Calculated properties

We ran r2SCAN meta-GGA on an O atom (bonded to 1 Ga and 3 Zn; 3.27 Å from the defect) at interstitial H (charge +1; as a hydroxyl; nearest metals Ga at 2.4 Å, Zn at 2.4 Å, Ga at 2.6 Å, Ga at 3.1 Å and Ga at 3.3 Å) in amorphous Ga-Zn-O with Ga:Zn = 2:1 (remark: not checked against measurements; a learned potential made the glass; without the cell's charged background, about 0.2 eV higher per unit of positive charge; with the core hole its sign may differ) and found that its initial-state O 1s binding-energy shift (relative to its element's mean in the defect-free film) is 0.59 eV and its initial-state O 1s binding-energy shift (relative to the same atom without the defect) is 0.45 eV. We ran r2SCAN meta-GGA on an O atom (bonded to 1 In, 1 Ga and 2 Zn; 3.18 Å from the defect) at interstitial H (charge -1; as H on metal; nearest metals Ga at 1.5 Å, Ga at 2.7 Å, Ga at 2.8 Å, Ga at 3.2 Å and Zn at 3.3 Å) in amorphous InGaZnO4 of low density (5.53 g/cm³) (remark: not checked against measurements; a learned potential made the glass; usually not the lowest form at this charge; includes a lasting rearrangement of the glass; without the cell's charged background, about 0.2 eV higher per unit of positive charge; with the core hole its sign may differ) and found that its initial-state O 1s binding-energy shift (relative to its element's mean in the defect-free film) is -0.03 eV and its initial-state O 1s binding-energy shift (relative to the same atom without the defect) is 0.28 eV. When an O atom (bonded to 3 In; 2.76 Å from the defect) (the lower in shift of 2 such) at an O vacancy holding one H (charge +1; as H on metal; the missing O was bonded to 2 In and 1 Ga; nearest metals Ga at 1.9 Å, In at 2.1 Å, In at 2.2 Å, In at 3.4 Å and In at 3.6 Å) in amorphous In-Ga-O with In:Ga = 2:1 is calculated with r2SCAN meta-GGA (remark: not checked against measurements; a learned potential made the glass; without the cell's charged background, about 0.2 eV higher per unit of positive charge; with the core hole its sign may differ), the initial-state O 1s binding-energy shift (relative to its element's mean in the defect-free film) is -0.11 eV and the initial-state O 1s binding-energy shift (relative to the same atom without the defect) is 0.16 eV. We ran r2SCAN meta-GGA on an O atom (bonded to 4 In; 2.81 Å from the defect) at an O vacancy holding one H (charge +1; as H on metal; the missing O was bonded to 2 In and 1 Ga; nearest metals In at 1.8 Å, In at 2.2 Å, Ga at 2.8 Å, In at 3.2 Å and In at 3.6 Å) in amorphous In-Ga-Zn oxide (In:Ga:Zn = 10:1:1) (remark: not checked against measurements; a learned potential made the glass; without the cell's charged background, about 0.2 eV higher per unit of positive charge; with the core hole its sign may differ) and found that its initial-state O 1s binding-energy shift (relative to its element's mean in the defect-free film) is 0.31 eV and its initial-state O 1s binding-energy shift (relative to the same atom without the defect) is 0.05 eV. We ran r2SCAN meta-GGA on an O atom (bonded to 2 In and 2 Zn; 3.44 Å from the defect) at an O vacancy holding one H (charge +1; as H on metal; the missing O was bonded to 3 In; nearest metals In at 2.1 Å, In at 2.2 Å, In at 2.5 Å, Zn at 3.1 Å and Zn at 3.1 Å) in amorphous In-Zn-O with In:Zn = 2:1 (remark: not checked against measurements; a learned potential made the glass; without the cell's charged background, about 0.2 eV higher per unit of positive charge; with the core hole its sign may differ) and found that its initial-state O 1s binding-energy shift (relative to its element's mean in the defect-free film) is 0.29 eV and its initial-state O 1s binding-energy shift (relative to the same atom without the defect) is 0.06 eV. We ran r2SCAN meta-GGA on an O atom (bonded to 2 Ga and 1 Zn; 3.31 Å from the defect) at an O vacancy (charge 0; the missing O was bonded to 3 Ga; nearest metals Ga at 1.6 Å, Ga at 1.7 Å, Ga at 2.1 Å, Zn at 2.8 Å and Ga at 3.0 Å) in amorphous Ga-Zn oxide (Ga:Zn = 5:1) (remark: not checked against measurements; a learned potential made the glass; with the core hole its sign may differ) and found that its initial-state O 1s binding-energy shift (relative to its element's mean in the defect-free film) is -0.39 eV and its initial-state O 1s binding-energy shift (relative to the same atom without the defect) is -0.19 eV. We ran r2SCAN meta-GGA on an O atom (bonded to 2 Ga and 1 Zn; 3.35 Å from the defect) at an O vacancy (charge 0; the missing O was bonded to 1 In, 2 Ga and 1 Zn; nearest metals Ga at 1.5 Å, Zn at 1.7 Å, Ga at 2.3 Å, In at 2.3 Å and Ga at 3.5 Å) in amorphous In-Ga-Zn oxide (In:Ga:Zn = 1:4:1) (remark: not checked against measurements; a learned potential made the glass; with the core hole its sign may differ) and found that its initial-state O 1s binding-energy shift (relative to its element's mean in the defect-free film) is -0.54 eV and its initial-state O 1s binding-energy shift (relative to the same atom without the defect) is -0.02 eV. We ran r2SCAN meta-GGA on interstitial H (charge +1) in amorphous Ga-Zn oxide (Ga:Zn = 1:1) (remark: not checked against measurements; a learned potential made the glass; without the cell's charged background, about 0.2 eV higher per unit of positive charge; with the core hole its sign may differ; some sites include a lasting rearrangement of the glass) and found that its initial-state O 1s binding-energy shift (averaged over the O other than a hydroxyl's within 4 Å of the defect, relative to the same atoms without it, mean over 32 sites) is 0.10 eV, its initial-state O 1s binding-energy shift (averaged over the O other than a hydroxyl's within 4 Å of the defect, relative to the same atoms without it, lowest of 32 sites) is -0.18 eV and its initial-state O 1s binding-energy shift (averaged over the O other than a hydroxyl's within 4 Å of the defect, relative to the same atoms without it, highest of 32 sites) is 0.25 eV. When an O atom (bonded to 2 In and 2 Zn; 2.72 Å from the defect) at an O vacancy (charge +2; the missing O was bonded to 2 In and 2 Zn; nearest metals Zn at 2.1 Å, In at 2.3 Å, In at 2.3 Å, Zn at 2.4 Å and Zn at 3.5 Å) in amorphous indium gallium zinc oxide with an atomic ratio of In:Ga:Zn = 2:1:3 is calculated with r2SCAN meta-GGA (remark: not checked against measurements; a learned potential made the glass; without the cell's charged background, about 0.2 eV higher per unit of positive charge; with the core hole its sign may differ), the initial-state O 1s binding-energy shift (relative to its element's mean in the defect-free film) is -0.06 eV and the initial-state O 1s binding-energy shift (relative to the same atom without the defect) is 0.19 eV. We ran r2SCAN meta-GGA on an O atom (bonded to 1 In and 3 Zn; to 1 In and 2 Zn without the defect; 3.73 Å from the defect) at an O vacancy with two H 4.3 Å away (charge 0; as two H on metals; the missing O was bonded to 4 In; the metals nearest to the vacant site are In at 2.2 Å, In at 2.7 Å, In at 2.7 Å, In at 2.9 Å and Zn at 3.0 Å) in amorphous In-Zn-O with In:Zn = 1:2 (remark: not checked against measurements; a learned potential made the glass; includes a lasting rearrangement of the glass; with the core hole its sign may differ) and found that its initial-state O 1s binding-energy shift (relative to its element's mean in the defect-free film) is 0.28 eV and its initial-state O 1s binding-energy shift (relative to the same atom without the defect) is 0.23 eV. When an O atom (bonded to 1 In, 1 Ga and 1 Zn; 2.75 Å from the defect) at an O vacancy holding one H (charge +1; as H on metal; the missing O was bonded to 2 In, 1 Ga and 1 Zn; nearest metals In at 2.0 Å, In at 2.1 Å, Ga at 2.7 Å, Zn at 2.9 Å and Zn at 3.0 Å) in amorphous indium gallium zinc oxide with an atomic ratio of In:Ga:Zn = 3:2:1 is calculated with r2SCAN meta-GGA (remark: not checked against measurements; a learned potential made the glass; without the cell's charged background, about 0.2 eV higher per unit of positive charge; with the core hole its sign may differ), the initial-state O 1s binding-energy shift (relative to its element's mean in the defect-free film) is -0.09 eV and the initial-state O 1s binding-energy shift (relative to the same atom without the defect) is -0.16 eV. When an O atom (of a hydroxyl; neighbours In at 2.22 Å (which has 6 O), In at 2.23 Å (6 O), In at 2.27 Å (6 O); H at 0.989 Å; 0.99 Å from the defect) at interstitial H (charge -1; as a hydroxyl; nearest metals In at 2.6 Å, In at 2.7 Å, In at 2.7 Å, In at 2.8 Å and In at 2.9 Å) in amorphous indium gallium zinc oxide with an atomic ratio of In:Ga:Zn = 2:3:1 is calculated with r2SCAN meta-GGA (remark: not checked against measurements; a learned potential made the glass; it may ionize in a larger cell; metals trap two of the electrons, and in HSE06 such forms are almost never as stable as charge +1; includes a lasting rearrangement of the glass; without the cell's charged background, about 0.2 eV higher per unit of positive charge; with the core hole its sign may differ), the initial-state O 1s binding-energy shift (relative to its element's mean in the defect-free film) is 0.16 eV and the initial-state O 1s binding-energy shift (relative to the same atom without the defect) is 0.60 eV. We ran r2SCAN meta-GGA on an O atom (bonded to 2 In and 1 Ga; 3.90 Å from the defect) at interstitial H (charge -1; as a hydroxyl; nearest metals Ga at 2.3 Å, Ga at 2.4 Å, In at 2.8 Å, In at 3.0 Å and In at 3.1 Å) in amorphous In-Ga-O with In:Ga = 3:1 (remark: not checked against measurements; a learned potential made the glass; it may ionize in a larger cell; metals trap two of the electrons, and in HSE06 such forms are almost never as stable as charge +1; without the cell's charged background, about 0.2 eV higher per unit of positive charge; with the core hole its sign may differ) and found that its initial-state O 1s binding-energy shift (relative to its element's mean in the defect-free film) is -0.58 eV and its initial-state O 1s binding-energy shift (relative to the same atom without the defect) is -0.05 eV. We ran r2SCAN meta-GGA on an O atom (bonded to 1 In and 2 Ga; 2.88 Å from the defect) at interstitial H (charge -1; as a hydroxyl; nearest metals Ga at 2.3 Å, In at 2.6 Å, In at 2.7 Å, Ga at 2.7 Å and Ga at 2.7 Å) in amorphous In-Ga-O with In:Ga = 1:1 (remark: not checked against measurements; a learned potential made the glass; metals trap two of the electrons, and in HSE06 such forms are almost never as stable as charge +1; includes a lasting rearrangement of the glass; without the cell's charged background, about 0.2 eV higher per unit of positive charge; with the core hole its sign may differ) and found that its initial-state O 1s binding-energy shift (relative to its element's mean in the defect-free film) is 0.28 eV and its initial-state O 1s binding-energy shift (relative to the same atom without the defect) is 0.16 eV. We ran r2SCAN meta-GGA on an O atom (bonded to 3 Ga; 2.65 Å from the defect) at interstitial H (charge -1; as H on metal; nearest metals Ga at 1.6 Å, Ga at 2.5 Å, Ga at 3.0 Å, Ga at 3.2 Å and Ga at 3.3 Å) in amorphous Ga2O3 (remark: not checked against measurements; a learned potential made the glass; usually not the lowest form at this charge; includes a lasting rearrangement of the glass; without the cell's charged background, about 0.2 eV higher per unit of positive charge; with the core hole its sign may differ) and found that its initial-state O 1s binding-energy shift (relative to its element's mean in the defect-free film) is -0.86 eV and its initial-state O 1s binding-energy shift (relative to the same atom without the defect) is -0.58 eV. We ran r2SCAN meta-GGA on an O atom (bonded to 2 In and 2 Zn; 2.55 Å from the defect) (the higher in shift of 2 such) at an O vacancy with one H 3.0 Å away (charge -1; as H on metal; the missing O was bonded to 1 Ga and 2 Zn; the metals nearest to the vacant site are Ga at 1.6 Å, Zn at 1.7 Å, Zn at 2.0 Å, Zn at 3.0 Å and Zn at 3.2 Å) in amorphous In-Ga-Zn oxide (In:Ga:Zn = 5:1:3) (remark: not checked against measurements; a learned potential made the glass; it may ionize in a larger cell; metals trap two of the electrons, and in HSE06 such forms are almost never as stable as charge +1; without the cell's charged background, about 0.2 eV higher per unit of positive charge; with the core hole its sign may differ) and found that its initial-state O 1s binding-energy shift (relative to its element's mean in the defect-free film) is -0.27 eV and its initial-state O 1s binding-energy shift (relative to the same atom without the defect) is -0.61 eV.